DFT results

Task: estimate the r²SCAN result for Sr2Ca2SiGe3N4 in Pm (remark: doubtful: the cell and its end members may not have kept one structure).
Answer: energy relative to the composition-weighted average of SrCaGe₂N₂ and SrCaSi₂N₂ in their P21/m forms 9.964 meV atom⁻¹